crystal & method & remark & result \\
\hline
isolated Mo adatom at the A step of stepped Rh(111) (square microfacet) & transition-state theory on r²SCAN+rVV10 with PBEsol's prefactor & this method missed its lab check on barriers; the adatom is metastable, as it's lower once it enters or rearranges the surface; the slab's magnetism may be an artefact; the prefactor is assumed, and may be tenfold off & rate per path of descending the step by exchange (25 °C) 2.3e+08 s⁻¹; rate per path of descending the step by exchange (100 °C) 1.6e+09 s⁻¹; rate per path of descending the step by exchange (250 °C) 1.5e+10 s⁻¹; rate per path of descending the step by exchange (400 °C) 5e+10 s⁻¹ \\
isolated Ru adatom at the A-type step (square microfacet) of Ru(0001), with every third edge site occupied by Al & transition-state theory on RPBE with PBEsol's prefactor & the same calculation in r2SCAN+rVV10 missed its lab check on barriers; the added element's arrangement is assumed; the prefactor is assumed, and may be tenfold off & rate per path of descending the step by exchange (25 °C) 45000 s⁻¹; rate per path of descending the step by exchange (100 °C) 1.7e+06 s⁻¹; rate per path of descending the step by exchange (250 °C) 1.1e+08 s⁻¹; rate per path of descending the step by exchange (400 °C) 1.1e+09 s⁻¹ \\
single Cu adatom at an In-substituted A-type step of Cu(111), with every second edge atom replaced by In & transition-state theory on r²SCAN+rVV10 & this method missed its lab check on barriers; the adatom is metastable, as it's lower once it enters or rearranges the surface; the added element's arrangement is assumed; the prefactor is assumed, and may be tenfold off & rate per path of descending the step by exchange (25 °C) 3e+09 s⁻¹; rate per path of descending the step by exchange (100 °C) 1.1e+10 s⁻¹; rate per path of descending the step by exchange (250 °C) 4.9e+10 s⁻¹ \\
a single Al adatom at an A step (with a square microfacet), with Ge in every second site of its edge, of Al(111) & transition-state theory on PBEsol with r²SCAN+rVV10's prefactor & the same calculation in r2SCAN+rVV10 missed its lab check on barriers; the adatom is metastable, as it's lower once it enters or rearranges the surface; the added element's arrangement is assumed; the prefactor is assumed, and may be tenfold off & rate per path of descending the step by exchange (25 °C) 1.6e+10 s⁻¹; rate per path of descending the step by exchange (100 °C) 4.5e+10 s⁻¹ \\
single Ir adatom at an Mn-substituted A-type step of Ir(111), with every second edge atom replaced by Mn & transition-state theory on PBEsol & the same calculation in r2SCAN+rVV10 missed its lab check on barriers; the adatom is metastable, as it's lower once it enters or rearranges the surface; the added element's arrangement is assumed; the prefactor is assumed, and may be tenfold off & rate per path of descending the step by exchange (25 °C) 6.4e+10 s⁻¹; rate per path of descending the step by exchange (100 °C) 1.4e+11 s⁻¹ \\
isolated Al adatom at the A step of stepped Pt(111) (square microfacet) & transition-state theory on PBEsol & the same calculation in r2SCAN+rVV10 missed its lab check on barriers; the prefactor is assumed, and may be tenfold off & rate per path of descending the step by exchange (25 °C) 4.9e+07 s⁻¹; rate per path of descending the step by exchange (100 °C) 4.9e+08 s⁻¹; rate per path of descending the step by exchange (250 °C) 6.7e+09 s⁻¹; rate per path of descending the step by exchange (400 °C) 2.9e+10 s⁻¹ \\
single Au adatom at an A-type step on Au(111) & transition-state theory on PBEsol with r²SCAN+rVV10's prefactor & the same calculation in r2SCAN+rVV10 missed its lab check on barriers; the prefactor is assumed, and may be tenfold off & rate per path of descending the step by exchange (25 °C) 2.8e+07 s⁻¹; rate per path of descending the step by exchange (100 °C) 2.4e+08 s⁻¹; rate per path of descending the step by exchange (250 °C) 2.8e+09 s⁻¹; rate per path of descending the step by exchange (400 °C) 1.1e+10 s⁻¹ \\
single platinum adatom at a close-packed step of Mo(110) & transition-state theory on PBEsol with r²SCAN+rVV10's prefactor & the same calculation in r2SCAN+rVV10 missed its lab check on barriers; the prefactor is assumed, and may be tenfold off & rate per path of descending the step by exchange (25 °C) 0.0048 s⁻¹; rate per path of descending the step by exchange (100 °C) 3.7 s⁻¹; rate per path of descending the step by exchange (250 °C) 7000 s⁻¹; rate per path of descending the step by exchange (400 °C) 460000 s⁻¹ \\
single Ag adatom at an A-type step on Ag(111) & transition-state theory on PBEsol with r²SCAN+rVV10's prefactor & the same calculation in r2SCAN+rVV10 missed its lab check on barriers; the prefactor is assumed, and may be tenfold off & rate per path of descending the step by exchange (25 °C) 230000 s⁻¹; rate per path of descending the step by exchange (100 °C) 5.3e+06 s⁻¹; rate per path of descending the step by exchange (250 °C) 1.9e+08 s⁻¹; rate per path of descending the step by exchange (400 °C) 1.3e+09 s⁻¹ \\
isolated Al adatom at the B-type step (triangular microfacet) on Co(0001) & transition-state theory on r²SCAN+rVV10 with RPBE's prefactor & this method missed its lab check on barriers; the prefactor is assumed, and may be tenfold off & rate per path of descending the step by exchange (25 °C) 2.6e+10 s⁻¹; rate per path of descending the step by exchange (100 °C) 6.3e+10 s⁻¹ \\
single Os adatom at an A-type step on Os(0001) & transition-state theory on PBEsol with r²SCAN+rVV10's prefactor & the same calculation in r2SCAN+rVV10 missed its lab check on barriers; the prefactor is assumed, and may be tenfold off & rate per path of descending the step by exchange (25 °C) 8.8e-06 s⁻¹; rate per path of descending the step by exchange (100 °C) 0.031 s⁻¹; rate per path of descending the step by exchange (250 °C) 340 s⁻¹; rate per path of descending the step by exchange (400 °C) 60000 s⁻¹ \\
isolated Cu adatom at the A step of stepped Ni(111) (square microfacet) & transition-state theory on r²SCAN+rVV10 with RPBE's prefactor & this method missed its lab check on barriers; the prefactor is assumed, and may be tenfold off & rate per path of descending the step by exchange (25 °C) 59 s⁻¹; rate per path of descending the step by exchange (100 °C) 7400 s⁻¹; rate per path of descending the step by exchange (250 °C) 1.9e+06 s⁻¹; rate per path of descending the step by exchange (400 °C) 3.9e+07 s⁻¹ \\